Computed values

## LiPr$_{3}$Rh$_{3}$ in Cmcm, no. 63
r²SCAN results
signed spin polarisation of the current (majority +, minority −): 0.00 %
lowest plasma frequency ω$_{p}$ along any direction: 2.39 eV
max. eigenvalue of the ω$_{p}$ tensor: 3.30 eV
resistivity scaling figure of merit ρ$_{0}$ × λ: 20.5 10⁻¹⁶ Ω m²
(ρλ)_min (best transport axis): 15.8 10⁻¹⁶ Ω m²
product of bulk resistivity and mean free path along the least favourable axis: 29.0 10⁻¹⁶ Ω m²

## Pr$_{4}$Mg$_{5}$Ge$_{6}$ in Cmc2$_{1}$, no. 36, V$_{Mg}^{×}$ center
r²SCAN results
remark: 4f moments left out
change in net magnetic moment per vacancy: 0.00 μB